Simulation summary

PdCsSe [C2/m, #12] by r2SCAN+rVV10 => 5p-projected electron count per Cs site in the occupied bands 6.0, mean energy of the filled cesium 5p states measured from the Fermi level -9.31 eV, 4d-projected electron count per Pd site in the occupied bands 9.3, mean energy of the filled palladium 4d states measured from the Fermi level -2.60 eV, 4p-projected electron count per Se site in the occupied bands 4.8, mean energy of the filled selenium 4p states measured from the Fermi level -3.09 eV